Simulation summary

substrate-free Hf0.5Zr0.5O2 film 6 cation layers thick, cut parallel to the (001) plane of the monoclinic P21/c crystal, Hf and Zr in alternate planes, 2×1 cell, bare, doped with 1 Be for Hf and 1 O vacancy per 53 Å² cell, dopants in the middle layers by r²SCAN on r²SCAN+rVV10 geometries (remark: not checked against measurements) => energy of solution per Be ion, wurtzite BeO taken up, monoclinic HfO2 given off 2.299 eV per Be